First-principles data

Q: What does r²SCAN give for the BaAgP3O9(001) surface (No. 19) (O-terminated, with O and BaO beneath)?
A: The direction-averaged surface stress (tensile positive) is 0.5 N/m.

Q: What does r²SCAN give for the Y2FeC4(110) surface (No. 72) (Y-terminated, with C beneath)?
A: The direction-averaged surface stress (tensile positive) is 2.0 N/m.

Q: What does r²SCAN give for the Zn2SeS(112) surface (No. 115) (Zn2SeS-terminated, with Zn2SeS beneath)?
A: The direction-averaged surface stress (tensile positive) is 0.3 N/m.

Q: What does r²SCAN give for the SrPdPt(101) surface (No. 74) (terminated by half a plane of Pt, with Sr beneath)?
A: The direction-averaged surface stress (tensile positive) is 2.3 N/m.